With r2SCAN+rVV10, we obtain for Ca2InTe2I3 (P3m1, No. 156) a cell volume per atom of 38 Å³ per atom. With PBEsol, fully quasi-harmonic, we obtain for Y4H5 (P-42m, No. 111) a full-QHA αV/3 at 300 K (PBEsol) of 7.1 ppm/°C.